First-principles data

1. OH-terminated SiO2(101) (α-cristobalite, single silanols, 4.9 OH nm⁻²), etch step (*O)3ZrF + HCl(g) → (*O)2ZrClF···*OH (HCl adding across the Zr-O back bond; Zr in place of the reacting Si atom), A_cell = 1.63 nm²: RPBE//r2SCAN+rVV10 (remark: r2SCAN+rVV10 missed its lab check on barriers) energy of the transition state with respect to the infinitely separated reactants 0.28 eV, reverse barrier 0.41 eV
2. monolayer SnS in the SnS-type structure, strained by -2% along zigzag and clamped along armchair, atoms relaxed from a polar structure: r2SCAN+rVV10 (remark: not checked against measurements) Ev(Γ) vs. top-surface vacuum level -4.890 eV, conduction-band minimum (CBM) located 0.81 of the way from Γ to Y, measured from the upper-surface vacuum level -3.138 eV
3. anatase TiO2, (001) film strained 50% of the way to the lattice of SrRuO3, space group I41/amd, the ideal anatase cell's axes a ≤ b: LDA (remark: the same calculation in r2SCAN+rVV10 missed its lab check; r2SCAN+rVV10 missed a lab check of how strain shifts anatase's soft mode) a-axis soft-mode frequency 205 cm⁻¹, soft TO mode frequency for E ∥ b 205 cm⁻¹, ω_soft (E ∥ c) 360 cm⁻¹, soft-mode fraction of the ionic dielectric tensor component ε_ion,aa 0.89, soft-mode fraction of the ionic dielectric constant along b 0.89, fraction of the c-axis ionic permittivity due to the soft mode 1
4. a-InGaZnO4 with OH coverage of 6.9 nm⁻², N atom (bonded to H and 2 C, and to Ga of the surface; donating an H bond to O) of intact adsorbed HNMe2, adsorbed at an areal density of 0.86/nm²: HSE06 ΔSCF on r2SCAN+rVV10 geometries (remark: its lab check passed, but had no case like this; one small patch, and a learned potential made the glass; the surface is metastable, as it has a lower form) N 1s XPS binding energy referred to the vacuum level of the surface before adsorption and calibrated to a single measured peak 405.13 eV
5. rutile TiO2 with 1 Ti replaced by Si in a supercell of 8 formula units, (110) thin film strained to match MoO2 in plane, Cm phase, a ≤ b in the ideal rutile setting, single-domain state at 0 K, clamped (constant strain): PBEsol (remark: the same calculation in r2SCAN+rVV10 missed its lab check; for one orientation of the dopants; the cell is polar, so this may be a frozen ferroelectric's response; undoped rutile TiO2 comes out much too soft) large-signal εr (E ⊥ film plane, ±1 MV/cm) 82.6, field-induced polarization perpendicular to the film at 1 MV/cm 7.23 μC/cm², out-of-plane Wst at 1 MV/cm 3.54 J/cm³
6. ordered Hf0.5Zr0.5O2 [No. 65], zirconium-site aluminum (Al(Zr)): r2SCAN with HSE06 band edges + a polaron self-interaction correction (remark: this method missed its lab check on levels) zero-phonon line (ZPL) for electron capture at q = 0 4.31 eV, structural relaxation energy after a defect of charge 0 captures an electron 1.38 eV, mean energy of the phonons coupled to electron capture by a center of charge 0 51 meV, HR factor S, lower limit (e⁻ capture, charge state 0) 26.8, classical barrier for electron capture by multiphonon emission at a center of charge 0 1.56 eV, spectral width of the emission at T = 300 K (e⁻ capture, initial q = 0) 0.72 eV
7. SiCl(CH3)3 + Si2H6 → SiHCl(CH3)2 + CH3SiH2SiH3 (gas-phase ligand exchange): transition-state theory with Eckart tunneling on ωB97M-V//ωB97X-D3(BJ) (remark: not checked against measurements) log10 of the reaction efficiency k/k_coll at 100 °C in the high-pressure limit -44.7, log10 of the reaction efficiency k/k_coll at 200 °C in the high-pressure limit -36.5, log10 of the reaction efficiency k/k_coll at 300 °C in the high-pressure limit -31.1, log10 of the reaction efficiency k/k_coll at 400 °C in the high-pressure limit -27.3
8. gaseous PdCp(allyl), name: (allyl)(cyclopentadienyl)palladium: PBE0-D3(BJ)//ωB97X-D3(BJ) (remark: not checked against measurements) ionization energy without geometry relaxation 7.06 eV, adiabatic ionization energy 6.81 eV, AEA with rearrangement upon electron attachment 0.47 eV, vertical photodetachment energy of the anion in its rearranged form 1.27 eV
9. the gas-phase ion-pair formation e⁻ + GaMe(NHtBu) → Ga(NHtBu)⁺ + CH3⁻ + e⁻: ωB97M-V//ωB97X-D3(BJ) (remark: not checked against measurements) thermochemical reaction threshold ΔE(0 K) 8.67 eV
10. hydroxylated monoclinic HfO2(-111) surface (2.3 terminal OH/nm², 2.3 bridging OH/nm²), C atom (in C4H10Al; bonded to 2 H, C and Al; C-C 1.54 Å, C-Al 1.97 Å) of the adsorbed product of the step O-H* + AlEt3 → O-AlEt2* + C2H6, adsorbed at an areal density of 0.76/nm²: r2SCAN ΔSCF on r2SCAN+rVV10 geometries (remark: its lab check passed, but had no case like this; the product may have lower forms) C 1s XPS binding energy referred to the vacuum level of the surface before adsorption and calibrated to a single measured peak 288.29 eV
11. additional aluminum atom in the amorphous Nb2O5 matrix, +3 charge state, average over supercells: r²SCAN (remark: not checked against measurements; a learned potential made the glass) activation barrier for moving 10 Å from the ground-state site 2.02 eV
12. the gas-phase reaction GeMe3(NH2) → GeMe3 + NH2: PBE0-D3(BJ) length of the Ge-N bond to the dissociating ligand before dissociation 1.850 Å, total Mayer-Wiberg bond order to the leaving ligand 0.88, compliance-based force constant of the bond that breaks 302 N/m, Bader fragment charge of the leaving ligand before dissociation -0.57 e, vertical bond dissociation energy, electronic energy only 377 kJ mol⁻¹
13. the gas-phase dissociation GeF2Cl⁻ → GeFCl + F⁻: ωB97M-V//ωB97X-D3(BJ) (remark: not checked against measurements) ΔE_diss(0 K) 3.48 eV
14. In-Ga-Zn oxide (amorphous, 10:1:1 metal atomic ratio), O atom (bonded to 3 In at 2.10 to 2.20 Å), no defects, quench #4: r²SCAN (remark: such values missed their lab check; a learned potential made the glass) ¹⁷O QCC (C_Q) 5.23 MHz, asymmetry parameter of the nuclear quadrupole interaction 0.61
15. LaRh2Ge2 [No. 139], structure optimized with r2SCAN: PBEsol + Boltzmann transport with a constant relaxation time (remark: the same calculation in r2SCAN missed its lab check on Hall coefficients for a constant mean free path; a component's sign depends on the scattering that is assumed; so anisotropic that a polycrystal's value can lie far from the mean) weak-field ordinary Hall coefficient at 295 K with the magnetic field along the a axis 4.70 ×10⁻¹⁰ m³/C, low-field ordinary Hall coeff. (295 K, B ∥ c, n-type negative) 2.27 ×10⁻¹⁰ m³/C, ordinary Hall effect (OHE) coefficient averaged over orientations at 295 K (weak field, negative for electrons) 3.89 ×10⁻¹⁰ m³/C
16. O-covered Ir(111) (0.25 ML, fcc sites, 2×2), C atom (bonded to 3 H and Si; one of 3 alike) of intact adsorbed SiMe3(NMe2), adsorbed at an areal density of 0.98/nm²: r2SCAN on r2SCAN+rVV10 geometries (remark: at best metastable, as a reacted form is lower) atoms-in-molecules (AIM) charge on C in the ground state -0.80 e, Bader charge of C with the core hole (hole charge included) -1.43 e, ΔN_Bader of the adsorbate (core-hole state minus ground state, overestimates charge transfer) 0.37, spread of the C 1s initial-state shifts across like atoms (highest minus lowest) 0.26 eV